Simulation summary

Calculations on Rh4SbSn (Cmcm) with r2SCAN yield a Rh 4d projected DOS at the Fermi level (states/eV per Rh atom) of 0.94, a Sn 5s projected DOS at the Fermi level (states/eV per Sn atom) of 0.039, a Sn 5p projected DOS at the Fermi level (states/eV per Sn atom) of 0.12, a Sb 5s projected DOS at the Fermi level (states/eV per Sb atom) of 0.040 and a Sb 5p projected DOS at the Fermi level (states/eV per Sb atom) of 0.14.
With r2SCAN, we obtain for NiPt6V2 (Fmmm) a V 3d projected DOS at the Fermi level (states/eV per V atom) of 0.88, a Ni 3d projected DOS at the Fermi level (states/eV per Ni atom) of 0.96 and a Pt 5d projected DOS at the Fermi level (states/eV per Pt atom) of 0.44.
With r2SCAN, we obtain for Cu3Ni (Pmmm) a Ni 3d projected DOS at the Fermi level (states/eV per Ni atom) of 0.85 and a Cu 3d projected DOS at the Fermi level (states/eV per Cu atom) of 0.14.
Calculations on AlHf3Ti2 (Cmmm) with r2SCAN yield a Hf 5d projected DOS at the Fermi level (states/eV per Hf atom) of 0.74, a Ti 3d projected DOS at the Fermi level (states/eV per Ti atom) of 0.82 and an Al 3p projected DOS at the Fermi level (states/eV per Al atom) of 0.32.
With r2SCAN, we obtain for Au4Ba3In4 (I-43m) a Ba 5d projected DOS at the Fermi level (states/eV per Ba atom) of 1.37, an Au 5d projected DOS at the Fermi level (states/eV per Au atom) of 0.11, an In 5s projected DOS at the Fermi level (states/eV per In atom) of 0.068 and an In 5p projected DOS at the Fermi level (states/eV per In atom) of 1.12.
With r2SCAN, we obtain for Mg3Tb (Fm-3m) a Tb 5d projected DOS at the Fermi level (states/eV per Tb atom) of 1.07.
Calculations on C2Ga2NbV3 (P3m1) with r2SCAN yield a Nb 4d projected DOS at the Fermi level (states/eV per Nb atom) of 0.63, a V 3d projected DOS at the Fermi level (states/eV per V atom) of 1.16, a Ga 4s projected DOS at the Fermi level (states/eV per Ga atom) of 0.003, a Ga 4p projected DOS at the Fermi level (states/eV per Ga atom) of 0.15 and a C 2p projected DOS at the Fermi level (states/eV per C atom) of 0.054.
With r2SCAN+U+rVV10, we obtain for Br12Cs4LiMn3 (Im-3m) a Mn 3d projected DOS at the Fermi level (states/eV per Mn atom) of 0.35 and a Br 4p projected DOS at the Fermi level (states/eV per Br atom) of 0.30.
Calculations on Mo4PdZr9 (P63/mmc) with r2SCAN yield a Zr 4d projected DOS at the Fermi level (states/eV per Zr atom) of 0.91, a Mo 4d projected DOS at the Fermi level (states/eV per Mo atom) of 0.82 and a Pd 4d projected DOS at the Fermi level (states/eV per Pd atom) of 0.17.
With r2SCAN, we obtain for AlMg14Zn (Amm2) a Zn 3d projected DOS at the Fermi level (states/eV per Zn atom) of 0.006 and an Al 3p projected DOS at the Fermi level (states/eV per Al atom) of 0.51.
With r2SCAN, we obtain for LiSr4Tl3 (R-3m) a Sr 4d projected DOS at the Fermi level (states/eV per Sr atom) of 0.40, a Tl 6s projected DOS at the Fermi level (states/eV per Tl atom) of 0.019 and a Tl 6p projected DOS at the Fermi level (states/eV per Tl atom) of 0.63.
Calculations on CdO6Ra2Ru (Fm-3m) with r2SCAN yield a Ra 6d projected DOS at the Fermi level (states/eV per Ra atom) of 0.095, a Cd 4d projected DOS at the Fermi level (states/eV per Cd atom) of 0.010, a Ru 4d projected DOS at the Fermi level (states/eV per Ru atom) of 1.94 and an O 2p projected DOS at the Fermi level (states/eV per O atom) of 0.46.